Simulation summary

We ran r2SCAN on BaNi₄As₂ in R3̄m, No. 166 and found that its width of the hyperbolic frequency range is 0.00 eV and its ⟨ε_2^inter⟩ (800–2500 nm) is 29.
We ran r2SCAN on LaSnGe in Cmcm and found that its Re ε_r at 633 nm wavelength is -6.8 and its dielectric loss factor ε″ at 633 nm wavelength is 18.
We ran r2SCAN on Zr₄ZnC₂Sb in P6̄m2, No. 187 and found that its Sb 5s orbital occupancy per atom is 1.6, its antimony 5s band centre (filled states only, Fermi level at zero) is -10.08 eV, its Sb 5p orbital occupancy per atom is 3.5 and its antimony 5p band centre (filled states only, Fermi level at zero) is -3.68 eV.
When TiNiP in P-62m is calculated with r2SCAN, the mean Bader charge on titanium atoms is 1.44 e, the mean Bader charge on nickel atoms is -0.17 e and the mean Bader charge on phosphorus atoms is -1.26 e.